KNaTiO3 [C2/c], +1.5% uniaxial strain along [010] | DFT-PBEsol | volume per atom 14.3 Å3/atom
Hg2SeTe [R-3m], at 1 GPa | PET-OMat-S (machine-learned potential) | volume per atom 26.3 Å3/atom
orthorhombic Mg3SnSe2Te2 [#47] | DFT (r2SCAN) | volume per atom 25.3 Å3/atom
orthorhombic PbRu3O8 [#65], -1% (001) biaxial strain | DFT-PBE | volume per atom 11.5 Å3/atom